Simulation summary

According to PET-OMAD-S (machine-learned potential), Cu substituting for Ga in Ba2GaAl (R3m) (1 in 7) has a substitution energy of 0.93 eV. According to PET-OMat-S (machine-learned potential), Ni substituting for Pd (8-fold site) in Mg3Pd4Al2 (P-3m1) (1 in 16) has a substitution energy of 0.87 eV.